When Zr at a Σ = 11 (332)[1-10] symmetric tilt GB in body-centred cubic Mo (one impurity atom per 0.93 nm²) is calculated with r²SCAN (remark: not checked against measurements), the surface segregation energy from a substitutional site in bulk Mo, solute left at its as-cleaved site (negative if bound) is -0.83 eV.